DFT results

At the DFT (r2SCAN) level, Co2P (P-6) shows a modulus of rigidity of 101 GPa and a Young's modulus of elasticity of 263 GPa.
At the DFT (r2SCAN) level, Li3Nd3Mo2O12 (Ia-3d) shows a modulus of rigidity of 73 GPa and a Young's modulus of elasticity of 185 GPa.
According to DFT (r2SCAN), Y3Ni3Zn (Cmcm) has a modulus of rigidity of 27.1 GPa and a Young's modulus of elasticity of 74 GPa.
At the r2SCAN+rVV10 level, Y10Tl3Sb3 (P-62m) shows a modulus of rigidity of 46 GPa and a Young's modulus of elasticity of 112 GPa.
At the r2SCAN+rVV10 level, Bi4HgSe7 (C2/m) shows a modulus of rigidity of 17 GPa and a Young's modulus of elasticity of 45 GPa.
According to r2SCAN+rVV10, Sr3Ge2O7 (P21/c) has a modulus of rigidity of 36 GPa and a Young's modulus of elasticity of 94 GPa.
At the DFT (r2SCAN) level, Tm3Mg2Al (Cmmm) shows a modulus of rigidity of 36 GPa and a Young's modulus of elasticity of 88 GPa.
According to DFT (r2SCAN), Ca3SnTe4 (R-3m) has a modulus of rigidity of 26 GPa and a Young's modulus of elasticity of 64 GPa.
According to DFT (r2SCAN), Zn2HfO4 (C2/m) has a modulus of rigidity of 49 GPa and a Young's modulus of elasticity of 127 GPa.
At the r2SCAN+rVV10 level, Fe3Al2Ge (P63/mmc) shows a modulus of rigidity of 78 GPa and a Young's modulus of elasticity of 199 GPa.
According to r2SCAN+rVV10, KAgPS3 (C2/m) has a modulus of rigidity of 11 GPa and a Young's modulus of elasticity of 28 GPa.
At the DFT (r2SCAN) level, Zr4CuAl (P4/mmm) shows a modulus of rigidity of 41 GPa and a Young's modulus of elasticity of 108 GPa.